Calculated properties

Crystal & Symmetry & Case & Functional & Remark & Result \\
\hline
LaH$_2$F & P6/mmm, #191 & -0.8% strain applied along the [11$\bar{2}$0] axis & SevenNet-0 (machine-learned potential) & - & E$_{strained}$ − E$_{unstrained}$ 0.332 meV/atom; stress along the uniaxial loading direction (positive for tension) -0.746 GPa \\
ordered InP$_{0.75}$Sb$_{0.25}$ & Amm2, #38 & +2.4% strain applied along the [010] axis & SCAN & - & E$_{strained}$ − E$_{unstrained}$ 4.032 meV/atom; stress along the uniaxial loading direction (positive for tension) 2.182 GPa \\
Pb$_2$TiSnO$_6$ & P4mm, #99 & under uniaxial strain of +2% in the [110] direction, other dimensions fixed & rVV10 & - & E$_{strained}$ − E$_{unstrained}$ 3.987 meV/atom; stress along the uniaxial loading direction (positive for tension) 4.308 GPa \\
Ga6SeS5 & Cm & +1% biaxial strain in the (100) plane & SevenNet-l3i5+D3(BJ) (machine-learned potential) & - & E$_{strained}$ − E$_{unstrained}$ 0.734 meV/atom; mean in-plane normal stress in the tension-positive convention 0.526 GPa \\
YTe & P$\bar{6}$m2, #187 & +1.5% biaxial strain parallel to (0001) & MACE-MPA-0 (machine-learned potential) & - & E$_{strained}$ − E$_{unstrained}$ 4.580 meV/atom; mean in-plane normal stress in the tension-positive convention 1.624 GPa \\
FeNiB$_2$ & Pmn2$_1$, #31 & -1% biaxial strain parallel to (001) & PET-OMAD-S (machine-learned potential) & - & E$_{strained}$ − E$_{unstrained}$ 2.362 meV/atom; mean in-plane normal stress in the tension-positive convention -4.980 GPa \\
GeSi$_2$N$_4$ & P2$_1$/m, #11 & -3% biaxial strain parallel to (001) & PBEsol & doubtful & E$_{strained}$ − E$_{unstrained}$ 28.10 meV/atom \\
ordered Ga$_{0.5}$Al$_{0.5}$Bi & P3m1, #156 & +2% biaxial strain parallel to (0001) & PET-OMAD-S (machine-learned potential) & - & E$_{strained}$ − E$_{unstrained}$ 6.740 meV/atom; mean in-plane normal stress in the tension-positive convention 1.637 GPa \\
Ti$_2$Nb$_2$CN$_3$ & Pmmm, #47 & -0.5% strain applied along the [010] axis & PET-OMAD-S (machine-learned potential) & - & E$_{strained}$ − E$_{unstrained}$ 0.455 meV/atom; stress along the uniaxial loading direction (positive for tension) -2.881 GPa \\
TiAuCu2 & P4/mmm & -2% biaxial strain in the (001) plane & MACE-MPA-0 (machine-learned potential) & - & E$_{strained}$ − E$_{unstrained}$ 3.613 meV/atom; mean in-plane normal stress in the tension-positive convention -1.881 GPa \\
TiAlAs & Fdd2 & +3.6% biaxial strain in the (001) plane, other dimensions held & PET-MAD-S 1.6 (machine-learned potential) & - & E$_{strained}$ − E$_{unstrained}$ 35.96 meV/atom; mean in-plane normal stress in the tension-positive convention 9.348 GPa \\
LuInTa2O8 & P2 & +1.5% biaxial strain in the (001) plane & PBEsol & - & E$_{strained}$ − E$_{unstrained}$ 4.160 meV/atom; mean in-plane normal stress in the tension-positive convention 3.878 GPa \\
ordered Sn$_{0.5}$Si$_{0.125}$Ge$_{0.375}$ & P3m1, #156 & biaxially strained by +3% in the (0001) plane, cell otherwise fixed & GFN1-xTB (tight binding) & - & E$_{strained}$ − E$_{unstrained}$ 19.23 meV/atom; mean in-plane normal stress in the tension-positive convention 3.375 GPa \\
SnGe3Si2N8 & Pm & +4.5% shear strain between [001] and [010] & SevenNet-0 (machine-learned potential) & - & E$_{strained}$ − E$_{unstrained}$ 4.708 meV/atom; shear stress component 2.636 GPa \\
TaV$_3$O$_8$ & Amm2, #38 & -1% strain applied along the [010] axis & MACE-MPA-0 (machine-learned potential) & - & E$_{strained}$ − E$_{unstrained}$ 0.489 meV/atom; stress along the uniaxial loading direction (positive for tension) -1.183 GPa \\
CoPt$_2$Ni$_3$ & Cm, #8 & +1.6% biaxial strain parallel to (100) & MACE-MPA-0 (machine-learned potential) & - & E$_{strained}$ − E$_{unstrained}$ 4.776 meV/atom; mean in-plane normal stress in the tension-positive convention 3.594 GPa \\
Sn$_2$GeSeTe$_2$ & P3m1, #156 & +1% biaxial strain parallel to (0001) & LDA & - & E$_{strained}$ − E$_{unstrained}$ 1.399 meV/atom; mean in-plane normal stress in the tension-positive convention 0.811 GPa \\
Bi$_7$AsSe$_4$ & P3m1, #156 & +1.5% [1$\bar{1}$00]/[0001] shear strain & PBE+D3(BJ) & doubtful & E$_{strained}$ − E$_{unstrained}$ 0.150 meV/atom \\
ordered Cd$_{0.5}$Zn$_{0.5}$O & Cm, #8 & +2.25% [010]/[100] shear strain & r2SCAN & - & E$_{strained}$ − E$_{unstrained}$ 0.513 meV/atom; shear stress component 0.504 GPa \\
NaScSe2O6 & Pnma & +2.25% shear strain between [010] and [100] & PET-MAD-S 1.6 (machine-learned potential) & - & E$_{strained}$ − E$_{unstrained}$ -1.908 meV/atom; shear stress component 0.110 GPa \\
Ba$_2$FeTaO$_6$ & P4/mmm, #123 & +3% biaxial strain parallel to (001) & PET-OMat-S (machine-learned potential) & not the ground state & E$_{strained}$ − E$_{unstrained}$ 21.53 meV/atom; mean in-plane normal stress in the tension-positive convention 7.915 GPa \\
TiSi$_3$C$_4$ & P$\bar{4}$m2, #115 & +1.2% strain applied along the [001] axis & MACE-MPA-0 (machine-learned potential) & - & E$_{strained}$ − E$_{unstrained}$ 0.960 meV/atom; stress along the uniaxial loading direction (positive for tension) 2.303 GPa \\
ordered ZnS$_{0.5}$Se$_{0.25}$Te$_{0.25}$ & Pmm2, #25 & -3% biaxial strain parallel to (010) & Stillinger-Weber (force field) & - & E$_{strained}$ − E$_{unstrained}$ 19.78 meV/atom; mean in-plane normal stress in the tension-positive convention -4.755 GPa \\
Mg$_6$ZnS$_7$ & R$\bar{3}$m, #166 & -2.25% biaxial strain parallel to (0001) & PET-OMat-S+D3(BJ) (machine-learned potential) & - & E$_{strained}$ − E$_{unstrained}$ 9.698 meV/atom; mean in-plane normal stress in the tension-positive convention -4.197 GPa \\
LiInS$_2$ & Pna2$_1$, #33 & +0.75% [100]/[010] shear strain & PBE & - & E$_{strained}$ − E$_{unstrained}$ 0.070 meV/atom; shear stress component 0.129 GPa \\
Cu$_2$O & Pn$\bar{3}$m, #224 & +3% biaxial strain parallel to (111) & rigid-ion Morse (force field) & - & E$_{strained}$ − E$_{unstrained}$ 8.633 meV/atom; mean in-plane normal stress in the tension-positive convention 3.900 GPa \\
Ge2SiC & Pmm2 & -1% uniaxial strain along [010] & PET-MAD-S 1.6 (machine-learned potential) & doubtful: it relaxed to a cell whose proportions differ from the given one's by over 8% & E$_{strained}$ − E$_{unstrained}$ 0.643 meV/atom; stress along the uniaxial loading direction (positive for tension) -1.399 GPa \\
CdSSe$_4$ & Pmn2$_1$, #31 & +0.8% strain applied along the [100] axis & MACE-MPA-0+D3(BJ) (machine-learned potential) & - & E$_{strained}$ − E$_{unstrained}$ 0.219 meV/atom; stress along the uniaxial loading direction (positive for tension) 0.279 GPa \\
MgZn3O4 & P3m1 & -0.5% biaxial strain in the (10-10) plane & SevenNet-0+D3(BJ) (machine-learned potential) & - & E$_{strained}$ − E$_{unstrained}$ 0.318 meV/atom; mean in-plane normal stress in the tension-positive convention -0.842 GPa \\
Mg4As2O9 & P-3c1 & -3.6% biaxial strain in the (0001) plane, other dimensions held & PBE & - & E$_{strained}$ − E$_{unstrained}$ 35.11 meV/atom; mean in-plane normal stress in the tension-positive convention -16.62 GPa \\
half-Heusler LuNiBi & - & -0.5% biaxial strain parallel to (001) & MACE-MPA-0+D3(BJ) (machine-learned potential) & - & E$_{strained}$ − E$_{unstrained}$ 0.662 meV/atom; mean in-plane normal stress in the tension-positive convention -1.038 GPa \\
TaWMo2N2 & P21/m & +1.5% uniaxial strain along [100] & PBEsol & doubtful & E$_{strained}$ − E$_{unstrained}$ 3.074 meV/atom \\